GGA-PBE run on hexagonal ordered Ta0.5Nb0.5N (space group P-6) finished: lattice constant a = 5.236 Å, lattice constant c = 5.830 Å, density = 10.86 g/cm³, mean distance to the nearest neighbour = 2.096 Å, shortest distance from Ta to its first shell of neighbours = 2.165 Å, longest distance from Ta to its first shell of neighbours = 2.173 Å
rev-vdW-DF2 run on Ge4SSe3 (space group P21), +2.4% uniaxial strain along [010] finished: lattice constant a = 7.601 Å, lattice constant b = 4.474 Å, lattice constant c = 11.49 Å, density = 5.037 g/cm³, mean distance to the nearest neighbour = 2.542 Å, shortest distance from Ge to its first shell of neighbours = 2.465 Å